Simulation summary

1. amorphous SiO2 surface model (OH coverage = 4.1 nm⁻²), band of the Si-O stretch of OH bonded to Si (mixed with the Si-O stretch of O bonded to Hf and Si; motion of the slab's own bonds; 2 modes per cell) at the reacting site after the step O-H* + O-Hf(C5H5)(NMe2)2* → (O)2Hf(C5H5)(NMe2)* + HNMe2 (earlier: HfCp(NMe2)3 binds at O-H and loses NMe2 as HNMe2), in-plane cell area of 1.5 nm²: r2SCAN+rVV10 (remark: one small patch, and a learned potential made the glass; the product may have lower forms) mean length of the bonds involved in the stretch 1.608 angstrom, bond-parallel Cartesian force constant k_∥ between the two bonded atoms 29.5 eV/Å², weight of the assigned motion in the band 59 %
2. otherwise H-terminated Si(001)-2×1, band of the Ge-Si stretch of SiH3 bonded to Ge (2 modes per cell) at the reacting site after the step Si2H6(g) → SiH3* + SiH3* (at the two atoms of one dimer (bare Ge and bare Ge)), in-plane cell area of 2.4 nm²: rev-vdW-DF2 (remark: the product may have lower forms) mean length of the bonds involved in the stretch 2.388 angstrom